Q: What does r²SCAN+rVV10 give for Ba$_3$TiS$_5$ (I4/mcm) (T = 300 K)?
A: The phonon frequency at which cumulative κ$_{lat}$ reaches 50% of the total is 40 cm-1 and the phonon frequency at which cumulative κ$_{lat}$ reaches 90% of the total is 164 cm-1.

Q: What does r2SCAN give for LaIrO$_3$ (Pnma) (T = 600 K)?
A: The third-order anharmonic force in classically sampled thermal configurations as a percent of the harmonic force is 25, the percent of heat-carrying phonon scattering due to four-phonon processes is 11 and the percentage of lattice thermal conductivity from wave-like tunnelling is 14.

Task: estimate the r²SCAN+rVV10 result for ZrSnSe4 (Imm2).
Answer: constant-volume specific heat capacity at 298 K 0.272 J/g·K

Task: estimate the r²SCAN+rVV10 result for SnClF (Pnma).
Answer: mean on-site force constant Φ$_{ii}$ of Sn 105 N/m, mean on-site force constant Φ$_{ii}$ of Cl 53 N/m and mean on-site force constant Φ$_{ii}$ of F 72 N/m

Q: What does r²SCAN+U give for K$_2$BaMnV$_2$O$_8$ (P-3m1)?
A: The net magnetization is 0.4 μ_B/atom.

Task: estimate the r2SCAN result for α-Ga$_4$GeO$_8$.
Answer: wavenumber of the most intense infrared band 392 cm-1, IR intensity of the most intense mode 1872 km/mol, total integrated IR intensity 8720 km/mol and frequency of the highest polar LO mode 812 cm-1

Task: estimate the r²SCAN+U result for MnVSbO6 (Pbcn).
Answer: constant-volume specific heat capacity at 298 K 0.505 J/g·K

Task: estimate the r2SCAN result for Cu$_8$Ga$_2$Al (C2/m).
Answer: root-mean-square displacement of aluminum atoms along a at 298 K 0.081 Å, root-mean-square displacement of aluminum atoms along b at 298 K 0.082 Å and r.m.s. amplitude of thermal vibration of Al along the c-axis at T = 298 K 0.082 Å

Q: What does r2SCAN give for Ba$_2$CuO$_2$F$_2$ (I4/mmm) (remark: without LO-TO splitting)?
A: The highest phonon wavenumber at q = 0 (without LO–TO splitting) is 529 cm-1.

Q: What does r2SCAN give for TaNiB$_2$ (Pnma)?
A: The phonon cutoff frequency is 776 cm-1, the average phonon frequency ⟨ω⟩ is 400 cm-1, the T$_D$ derived from the average phonon frequency is 767 K, the maximum phonon gap is 115 cm-1, the ZPE is 74.4 meV atom⁻¹ and the constant-volume specific heat capacity at 298 K is 0.275 J/g·K.

Task: estimate the r2SCAN result for NbP$_2$O$_7$ (P2$_1$) (T = 300 K).
Answer: phonon frequency at which cumulative κ$_{lat}$ reaches 50% of the total 59 cm-1 and phonon frequency at which cumulative κ$_{lat}$ reaches 90% of the total 202 cm-1

Q: What does r2SCAN give for Ba$_2$Gd$_2$O$_5$ (P4mm)?
A: The pressure derivative of the highest mode frequency is 11.1 cm-1/GPa, the Grüneisen parameter of the highest-frequency mode is 1.14, the lowest Grüneisen parameter among modes from 50 cm-1 upward is -1.47 and the bulk modulus is 66 GPa.